Simulation summary

Calculations on an O atom (in C2H3O2, which has no bond to the surface; bonded to C; accepting 2 H bonds from N; one of 2 alike) of reacted acetic acid (split into C2H3O2 (with no bond to the surface) and H (on N)) on GaN(10-10), with one NH2 on each top Ga and one H on each top N (coverage 1.01 per nm²) with r2SCAN ΔSCF on r2SCAN+rVV10 geometries (remark: its lab check passed, but had no case like this; other products may be lower) yield a BE(O 1s) relative to E_vac of the surface prior to adsorption (single-line experimental calibration) of 534.94 eV.

With rev-vdW-DF2 + harmonic transition-state theory, we obtain for inward migration of atomic oxygen at the (10-11) surface of ruthenium (O coverage 10.6 nm⁻² (7 per cell), least strongly bound atom, lowest-energy subsurface site at depth ≤ 2.15 Å → lowest-energy site at depth 2.15–4.3 Å, others stay on the surface) (remark: not checked against measurements; a host atom moved far off its site) a log10 k (k in s⁻¹) at 200 °C of -8.6, a log10 k (k in s⁻¹) at 300 °C of -4.8 and a log10 k (k in s⁻¹) at 400 °C of -2.2.

With rev-vdW-DF2, we obtain for CO adsorbed on Si-terminated tetragonal WSi2(112) precovered with 9.6 CO per nm² (supercell area of 1.24 nm²) (remark: the surface itself rearranges; an adsorbed state may be short-lived; the layer has a lower arrangement that the search missed; the search may have missed a lower arrangement of the layer; may include a further rebuilding of the surface; the layer is metastable) a net QTAIM charge on the adsorbate of -0.45 e, an adsorbate-induced work function change of -0.10 eV and a highest unscaled harmonic adsorbate frequency ω_max of 1893 cm⁻¹.

With ωB97M-V/C-PCM//B3LYP-D4, we obtain for In–O bond cleavage in In(OH)F(H2O)-OIn(OH)2(H2O) (a cluster model of In2O3) by HF together with H3O⁺ in aqueous solution (explicit solvation by 3 extra waters, 1 molar etchant in preassociated form, bond from metal to entering group formed first) (remark: this method missed its lab check; a structure keeps a stray imaginary mode; the metal has fewer neighbors than in many solids, so may react far more easily than its film; the metal may hold too few waters; ωB97M-V's barriers on metals are below measured ones; forms with a further bridge, which can be much lower, were left out) a Gibbs free energy barrier at 25 °C (largest rise from the reactants or any preceding minimum) of 48.5 kJ/mol and a log10 k (Eyring, per bond, k in s⁻¹, 25 °C, 1 M preassociated etchant) of 4.3.

Calculations on antipolar orthorhombic (Pbca) HfO2 with Sn on 6.25% of the cation sites (clamped to the polar phase's (111) plane at +2% biaxial strain, in its own lowest orientation, one quasi-random Hf30Sn2O64 cell) with r2SCAN meta-GGA (remark: not checked against measurements) yield a theoretical bandgap (counting any defect levels) of 4.2 eV.

Calculations on F on O's site next to Hf on Y's site in cubic Y2O3 (space group Ia-3) (charge 0, on the Y site with 6 O at 2.25 to 2.33 Å, atom: Hf with 5 O at 2.07 to 2.23 Å, part of the defect) with PBEsol ΔSCF on r2SCAN geometries (remark: such values missed their lab check, which had only other elements; the frozen core may make Hf's shifts 10 to 20% too large) yield a ΔEB(Hf 4f) relative to Hf_Y (q = +1) of -0.85 eV.

Calculations on the band of the bend of GeH bonded to B, Ge and two Si (2 modes per cell) at the reacting site after the step BH3(g) → BH2* + H* (at the two atoms of one dimer (bare Ge and bare Ge)) on clean Si(001)-(2×1) surface (2.4 nm² surface cell) with GGA-PBEsol (remark: not checked against measurements; the product may have lower forms) yield an infrared band strength per cell for out-of-plane polarisation of 0.5 km/mol.

Calculations on the reaction CoCp(CO)2* → CoCp(CO)* + CO* on Si-terminated CoSi2(111) precovered with 16.1 Si per nm² (supercell area of 1.49 nm²) with rev-vdW-DF2 (remark: this method missed its lab check on clean surfaces' barriers) yield an intrinsic activation energy of the surface step, from the adsorbed reactant of 0.86 eV, an ETS relative to the gas-phase reactant of 0.00 eV and a difference in gas-referenced transition-state energy between the covered and clean surfaces (covered − clean) of 0.47 eV.

Calculations on polar orthorhombic (Pca21) ZrO2 with Be on 3.12% of the cation sites and compensating vacancies on 1.56% of the O sites ((001) film at -2% biaxial strain, one quasi-random Zr31BeO63 cell, uniform polarization reversal with the polar and spacer layers swapping roles) with HSE06 on r2SCAN+rVV10 geometries (remark: not checked against measurements) yield a polarisation switching barrier of 22.4 meV per formula unit.

Calculations on the wet-etch step in which aqueous OH⁻ breaks the Si-O bond of the SiO2 cluster model SiF3-OSiH3 (2 additional explicit water molecules, 1 M etchant, associative pathway, not the lowest path found) with r2SCAN-D4/SMD//B3LYP-D4 (remark: this method missed its lab check; rough, as a constrained structure stands in for a saddle) yield a Gibbs free energy barrier at 25 °C (largest rise from the reactants or any preceding minimum) of 65.7 kJ/mol.

With LAK ΔSCF on r2SCAN geometries, we obtain for an O atom (neighbours Ga at 1.85 Å (which has 4 O), Ga at 1.87 Å (4 O), In at 2.19 Å (6 O)) in amorphous In-Ga-O with In:Ga = 1:5 (quenched sample no. 5, free of defects) (remark: not checked against measurements; a learned potential made the glass) an O 1s BE shift vs. mean O BE of the defect-free film of 0.12 eV.

With r2SCAN meta-GGA, we obtain for TiAl3 (space group I4/mmm) (D022 structure, in tension along [110], other stresses relaxed) (remark: run without spin, though a magnetic state lies lower at the highest stress) a [001] lateral strain at a longitudinal tensile strain of 15% of -3.8 %, a [001] lateral strain at a longitudinal tensile strain of 17.5% of -4.8 % and a [001] lateral strain at a longitudinal tensile strain of 20% of -6.0 %.

With GGA-PBEsol, we obtain for the band of the bend of OH bonded to Ga and In (mixed with the C-C stretch of CH3 bonded to C; the higher in wavenumber of 2 such; 2 modes per cell) at the reacting site after the step O-H* + Si(OEt)4 → O-Si(OEt)3* + EtOH on amorphous InGaZnO4 with 6.9 OH/nm² (1.2 nm² surface cell) (remark: not checked against measurements; one small patch, and a learned potential made the glass; the product may have lower forms) an infrared band strength per cell for out-of-plane polarisation of 4.6 km/mol.

Calculations on Zr_{Ga}-Al_{Ga} in beta-gallium oxide (space group C2/m) (charge +1, on the Ga site with 6 O at 1.94 to 2.07 Å, atom: O with 1 Ga at 1.87 Å, 1 Al at 1.91 Å and 1 Zr at 2.02 Å, 1.9 Å from the defect) with HSE06 ΔSCF on r2SCAN geometries (remark: such values missed their lab check) yield an O 1s core-level shift relative to the same site in the perfect crystal of 0.68 eV and an O 1s core-level binding energy shift relative to the average over O sites in the perfect crystal of 0.45 eV.

With DD-PBE0 on HSE06 geometries, we obtain for Ni_{Sn} in tetragonal rutile tin dioxide (charge -2, spin 1, about D2h symmetry, nucleus: Sn with 6 O at 2.01 to 2.09 Å, 3.68 Å from the atom with the most spin, mean of 4 alike) a spin density integrated over the atom's Voronoi cell of 0.002 electrons.

With r2SCAN + one-dimensional multiphonon theory with HSE06 coupling, we obtain for Pt_{Zr} in monoclinic zirconia (spin-polarized, total moment 1 μB at charge state -1 and 0 μB at charge state -2, not the lowest-energy structure but a metastable one at charge state -1) (remark: one charge is never the lowest (negative U); the carrier changes its orbital on the way; such values missed their lab check badly, and real capture can be far faster) a σn (direct multiphonon, 300 K, q = -1) of 6.3e-24 cm².

With r2SCAN on HSE06 geometries, we obtain for Cr on Al's site in α-Al2O3 (space group R-3c) (charge +2, spin 1/2, about C1 symmetry, nucleus: O with 1 Cr at 1.82 Å and 3 Al at 1.92 to 2.07 Å, 1.82 Å from the atom with the most spin) a spin density integrated over the atom's Voronoi cell of 0.033 electrons.

Calculations on vanadium (V, which isn't a vacancy) on Si's site in β-Si3N4 (space group P63/m) (charge -1, spin 1, about Cs symmetry, nucleus: Si with 4 N at 1.69 to 1.75 Å, 3.16 Å from the atom with the most spin, mean of 2 alike) with HSE06 hybrid DFT (remark: the isotropic part lacks core polarization) yield a ²⁹Si A-tensor principal component of least magnitude of -10.5 MHz, a ²⁹Si hyperfine parameter A2 (principal values ordered by magnitude) of -10.7 MHz and a ²⁹Si principal hyperfine coupling constant of largest magnitude of -13.2 MHz.

Calculations on Se_{N} in GaAl7N8 (space group Cm) (ordered alloy, 4b site with 3 Al and 1 Ga nearest neighbors at an average distance of 1.90 Å) with r2SCAN meta-GGA (remark: a lower state may be missing) yield a number of unpaired electrons (q = +1) of 0.0 and a number of unpaired electrons (q = 0) of 1.

With HSE06 on r2SCAN geometries, we obtain for a Zn atom (bonded to 4 O; 3.38 Å from the defect) at an O vacancy holding two H (charge +2; as one H on metal and a hydroxyl; the missing O was bonded to 4 Zn; nearest metals Zn at 1.8 Å, Zn at 1.9 Å, Zn at 2.1 Å, Zn at 2.4 Å and Zn at 3.4 Å) in amorphous Ga-Zn-O with Ga:Zn = 1:2 (remark: such values missed their lab check; a learned potential made the glass; the sign means little, as η is near 1) an electric quadrupole interaction constant C_Q(⁶⁷Zn) of 16.1 MHz.

Calculations on a Hf atom (bonded to 6 O at 2.07 to 2.53 Å and 1 Hf at 3.24 Å; 1.7 Å from the defect's centre; 1.4 Å into the monoclinic HfO2 from the interface) at an O vacancy (charge 0; 0.7 Å into the monoclinic HfO2 from the interface) in a stack of interface model of monoclinic HfO2(001) on a-SiO2 with PBEsol ΔSCF on HSE06 geometries (remark: atoms' shifts narrowly missed their lab check; one small model of the interface; the frozen core made Hf's shifts 21% too large in test molecules) yield a Hf 4f binding energy shift with respect to the average peak position within the monoclinic HfO2 without the defect of -0.47 eV, a Hf 4f ΔBE, initial-state part (ref. mean line inside defect-free m-HfO2) of -0.19 eV and a core-hole screening contribution to the Hf 4f binding energy shift, referenced to the average over interior sites of defect-free m-HfO2 of -0.28 eV.

Calculations on Sc_{Ge} in argutite (germanium dioxide) (charge 0, spin 1/2, about Cs symmetry, nucleus: O with 2 Ge at 1.95 to 1.97 Å and 1 Sc at 2.16 Å, with the most spin) with HSE06 hybrid DFT yield a ¹⁷O isotropic hyperfine coupling constant of -51.5 MHz, an anisotropic part b of the ¹⁷O hyperfine interaction (A∥ = a_iso + 2b) of -119 MHz, a quadrupolar coupling constant χ of oxygen-17 of -11.5 MHz, an asymmetry of the EFG tensor of 0.67, a spin density integrated over the atom's Voronoi cell of 0.780 electrons and an integrated s spin density inside the atomic PAW sphere of 0.012 electrons.

With DLPNO-CCSD(T)/CBS//B3LYP-D4 plus ωB97M-V/SMD solvation, we obtain for the cleavage of the Si–Si bond in the Si cluster model Si(SiH3)(OH)2-SiH3 by HF in water (4 additional explicit water molecules, 1 M etchant, associative pathway, not the lowest path found) (remark: this method missed its lab check) a Gibbs free energy barrier at 25 °C (largest rise from the reactants or any preceding minimum) of 84.1 kJ/mol.

Calculations on the gas-phase dissociation ScH(NMe2)2 → ScH(NMe2) + NMe2 with PBE0-D3(BJ)//ωB97X-D3(BJ) (remark: not checked against measurements) yield a ΔE_diss(0 K) of 3.72 eV.

Calculations on antimony diffusion by exchange with a vacancy in OsAl (space group Pm-3m) (on the Al sublattice, in a pair with one Al vacancy) with RPBE on r2SCAN geometries (remark: not checked against measurements; in the lowest pair an atom of Os has filled the Al vacancy and left its own site empty) yield a vacancy–solute binding energy, positive for attraction of 0.43 eV.

With B3LYP-D4/C-PCM, we obtain for the second transition state in the aqueous cleavage of the Si-H bond of Si(OSiH3)2(SiH3)-H (a cluster model of silicon's native oxide) by OH⁻ with N(CH3)4⁺ (3 further explicit waters, etchant at 1 mol/L, its parts already together, associative path; at this point: Si-H breaks) a d(Si–H) for the bond to the leaving group of 2.333 Å and an absolute value of the imaginary frequency of 71 cm⁻¹.

Calculations on a shorted capacitor of polar (Pca21) Hf0.5Zr0.5O2 (001) between ZrN(001) electrodes (8 cation planes thick, ordered alloy, rock-salt ZrN strained to fit the film, abrupt single-domain model, polarization counted from cubic fluorite, polarized from bottom to top, with one O moved from the film's outermost layer into the electrode at the bottom interface, one per 53 Å², neutral cell, planes counted from the interface that the polarization points away from) with r2SCAN+rVV10 (remark: not checked against measurements; the defect may be spread over several sites) yield a mean cation Bader charge q_Bader in cation plane 7 of 2.65 e and a mean cation Bader charge q_Bader in cation plane 8 of 2.38 e.

Calculations on gaseous Mg(NHMe)(NEtMe) (name: (ethylmethylamido)(methylamido)magnesium) with CCSD(T)//ωB97X-D3(BJ) (remark: not checked against measurements) yield a VIE of 7.46 eV, an adiabatic ionisation energy of 7.19 eV, an adiabatic EA of 0.33 eV and a vertical electron detachment energy of the anion of 0.95 eV.

Calculations on the recoil ejection of Ga from the surface of clean (110) surface of GaSb (Ga sitting 0.77 Å below the top atom, 3-fold coordinated to substrate Sb, one run after a 5.505 eV kick straight out along the normal, lateral cell area 1.58 nm², 0 K) with r2SCAN molecular dynamics yield an E_kin,⊥ of the Ga atom at 14.65 fs of 4.89 eV, an E_kin,⊥ of the Ga atom at 27.32 fs of 4.02 eV, an E_kin,⊥ of the Ga atom at 44.29 fs of 3.23 eV, an E_kin,⊥ of the Ga atom at 62.57 fs of 2.94 eV, an E_kin,⊥ of the Ga atom at 78.45 fs of 2.67 eV and an E_kin,⊥ of the Ga atom at 98.88 fs of 2.21 eV.

Calculations on an O atom (neighbours Ga at 1.80 Å (which has 4 O), Ga at 1.83 Å (4 O); 2.56 Å from the defect) at interstitial H (charge -1; as H on metal; nearest metals Ga at 1.7 Å, Zn at 1.9 Å, Ga at 2.5 Å, Ga at 2.6 Å and Ga at 3.2 Å) in amorphous In-Ga-Zn oxide (In:Ga:Zn = 1:4:1) with LAK ΔSCF on r2SCAN geometries (remark: not checked against measurements; a learned potential made the glass; usually not the lowest form at this charge; without the cell's charged background, about 0.2 eV higher per unit of positive charge) yield an O 1s BE shift vs. mean O BE of the defect-free film of -0.69 eV.

Calculations on the reaction Ti(OiPr)4* + 4 H* (on O) → Ti vacancy holding 4 H + Ti(OiPr)4(g) at a top Ti atom (originally bonded to 5 O) on adsorbate-free rutile-type TiO2(110) (1.15 nm² supercell) with ωB97M-V//r2SCAN+rVV10 (remark: not checked against measurements; a state may be metastable; crowded by its periodic images; sensitive to the slab's thickness) yield an energy to desorb the etch product of 2.54 eV.

Calculations on the TS of the silylation RhCl(PF3)2(g) + SiHCl3(g) → Rh(SiCl3)(PF3)2(g) + HCl(g) (step 1 of the 2-step singlet mechanism) with ωB97X-D3(BJ) yield a rhodium–chlorine distance for the bond that the reaction cleaves of 2.31 Å, a Mayer bond order of the reaction's scissile Rh–Cl bond of 0.79, a hydrogen–silicon distance for the bond that the reaction cleaves of 2.04 Å, a Mayer bond order of the reaction's scissile H–Si bond of 0.25, a Rh-Si bond distance (bond that forms during the reaction) of 2.30 Å and a Rh-Si Mayer bond order (bond formed by the reaction) of 0.82.